Simulation summary

[HSE06+D3(BJ)] BiSb5Te5Se (space group P3m1) (remark: doubtful: it includes the strain energy of another functional's geometry): mixing energy relative to Bi6Te5Se and Sb6Te5Se in the P3m1 structure = 19.24 meV/atom